DFT (PBE) gives hexagonal NbTaC2 in P-6m2 (+0.8% (0001) biaxial strain) a lattice parameter a of 3.742 Å, a lattice parameter c of 4.414 Å, a mass density of 9.242 g cm⁻³, an average nearest-neighbor distance ⟨dNN⟩ of 2.160 Å, a minimum first-shell coordination distance d_min of C of 2.160 Å and a longest C–neighbour distance in the first coordination sphere of 2.207 Å.